{"formula": "ferroelectric orthorhombic hafnium oxide", "case": "vacant oxygen site paired with a nitrogen dopant on an oxygen site, charge 0, spin 1/2, on the O site with 3 Hf at a mean 2.10 Å and the O site with 4 Hf at a mean 2.18 Å, about C1 symmetry, nucleus: O with 4 Hf at 2.13 to 2.29 Å, 2.13 Å from the atom with the most spin", "xc": "HSE06 hybrid DFT", "remark": "the electron may be partly the host's own", "principal component of A(¹⁷O) with the smallest absolute value [MHz]": -12.0, "intermediate-magnitude principal value of the ¹⁷O hyperfine tensor [MHz]": -12.0, "principal component of A(¹⁷O) with the largest absolute value [MHz]": -18.2, "core contribution to the ¹⁷O Fermi contact term [MHz]": 1.41}
{"formula": "alpha-quartz SiO2", "sg": "P3221", "case": "C on O's site next to interstitial H, charge 0, spin 1/2, about C1 symmetry, nucleus: O with 2 Si at 1.61 to 1.62 Å, 2.79 Å from the atom with the most spin", "xc": "HSE06 hybrid DFT", "principal component of A(¹⁷O) with the smallest absolute value [MHz]": 0.23, "intermediate-magnitude principal value of the ¹⁷O hyperfine tensor [MHz]": 0.27, "principal component of A(¹⁷O) with the largest absolute value [MHz]": -10.4, "core contribution to the ¹⁷O Fermi contact term [MHz]": 2.65}